Calculated properties

initially bare Cu(111), after adsorbing 4.6 Br per nm², removal of one surface atom as CuBr2(g), 0.66 nm² cell; rev-vdW-DF2//r²SCAN+rVV10 (remark: not checked against measurements; an upper bound); energy of removal at the most favourable site found, using surface ligands where any are needed: 4.53 eV
H-covered Si(111) at 2.6 H atoms/nm², starting from the clean (2×2) reconstruction with adatoms and rest atoms, removal of one surface atom as SiH2(g), 1.53 nm² supercell; r²SCAN+rVV10 (remark: not checked against measurements; a rebuilt layer, which a real surface needn't reach; an upper bound); energy of removal at the most favourable site found, using surface ligands where any are needed: 5.35 eV
(2×1)-reconstructed Si0.5Ge0.5(100) surface with every dimer atom capped by a single H, after adsorbing 6.5 × 10¹⁴ O atoms/cm², removal of one surface atom as GeH(g), 1.23 nm² supercell; r²SCAN+rVV10 (remark: not checked against measurements; a rebuilt layer, which a real surface needn't reach; an upper bound; one random arrangement of the alloy); energy of removal at the most favourable site found, using surface ligands where any are needed: 4.83 eV